MoP (molybdenum monophosphide) (space group #187), vacancy-mediated migration of Be, at a P lattice site with a paired P vacancy, rich limits bounded by the pure elements or by spontaneously forming vacancies, no competing compounds included | PBEsol on r2SCAN geometries (remark: the same calculation in r2SCAN missed its lab check; diffusion in real samples may be far faster) | activation energy of diffusion with equilibrium vacancies (Mo-rich): 3.80 eV | activation energy of diffusion with equilibrium vacancies (P-rich): 5.32 eV
copper diffusion along the Σ=5 (001) twist boundary of face-centred cubic Al | PBEsol (remark: the same calculation in r2SCAN missed its lab check; may depend on the cell's width) | migration barrier of the pair of substitutional Cu and a vacancy on Al sites (along [310]): 0.55 eV | migration barrier of the pair of substitutional Cu and a vacancy on Al sites (along [-130]): 0.55 eV | migration barrier of the Cu interstitial or interstitialcy (along [-130]): 0.54 eV
In adatom on freestanding monolayer 1T-ZrSe2 | rev-vdW-DF2 (remark: depends on the cell's size; not checked against measurements) | formation energy when neutral (from solid In): -0.08 eV
fcc Ir Σ7(321)[-111] symmetric tilt GB with Mo solute, substituted for Ir, areal solute concentration 1.21 atoms/nm² | r2SCAN (remark: the solute's site lies off the boundary plane) | shortest Mo-Ir distance: 2.60 Å | Bader charge of the Mo solute: 1.23 e | expansion normal to the boundary, relative to the clean one: 0.00 Å